Simulation summary

S2 Sb1, ultrathin sheet | hybrid DFT (HSE06) (remark: doubtful: the cell's symmetry or starting geometry may have kept it from a lower structure) | ionization energy 5.3 eV
InCdTiCl6 (indium cadmium titanium chloride) (P312) | HSEsol | computed band gap 2.4 eV
NaReO4 (sodium rhenium oxide) (I41/a), (0 0 1) face, 8.7 Å thick | AM05 | ionization energy 7.9 eV
Pd5Se (palladium selenide) (C2/m), (1 0 0) face, 3.8 Å thick | DFT (r2SCAN) | surface energy 1.5 J/m2